Computed values

Calculations on HfSi₃C₄ [No. 156] with RPBE yield a hole mass (harmonic mean over directions) of 0.398 m_e.
Calculations on Hf₃Se₂S₄ [No. 2] with PBE+D3(BJ) yield a hole mass (harmonic mean over directions) of 0.533 m_e.
Calculations on LiPb₂ReO₆ (lithium lead rhenium oxide) [No. 225] with PBEsol yield a hole mass (harmonic mean over directions) of 0.447 m_e, a shear modulus (Hill average) of 41.47 GPa, a Young's modulus (Hill average) of 110.2 GPa, an elastic constant C11 of 143.6 GPa and an elastic constant C12 of 88.72 GPa.
With mBJ, we obtain for ScZnAlO₄ (scandium zinc aluminum oxide) [No. 160] (remark: doubtful) a hole mass (harmonic mean over directions) of 1.624 m_e.
Calculations on LaGe₂NbO₆ [No. 38] with PBE (remark: doubtful) yield a hole mass (harmonic mean over directions) of 4.888 m_e.
With PBE, we obtain for KNa2SbCl6 [P4/m] (remark: doubtful) a hole mass (harmonic mean over directions) of 0.509 m_e.
Calculations on WO₃ (tungsten oxide) [No. 221] (-4.5% uniaxial strain along [001]) with PBEsol (remark: doubtful) yield a hole mass (harmonic mean over directions) of 1.681 m_e.
Calculations on LaScO₃ (lanthanum scandium oxide) [No. 12] (-1% biaxial strain in the (100) plane) with r²SCAN yield a hole mass (harmonic mean over directions) of 1.677 m_e, an energy relative to the unstrained cell of 2.262 meV/atom and a mean in-plane stress, positive in tension of -2.070 GPa.
With LDA+U, we obtain for HfGeSi₂O₈ [No. 119] a hole mass (harmonic mean over directions) of 1.889 m_e.
Calculations on TiSiO4 [P21] (on the lattice of SiGeO4) with r²SCAN (remark: doubtful) yield a hole mass (harmonic mean over directions) of 2.887 m_e.
With PW91, we obtain for Sr₂InVO₆ (strontium indium vanadium oxide) [No. 225] (+0.75% shear strain between [110] and [001]) a hole mass (harmonic mean over directions) of 1.233 m_e.
With PBEsol, we obtain for SnGe3O8 [C2/m] a hole mass (harmonic mean over directions) of 1.327 m_e.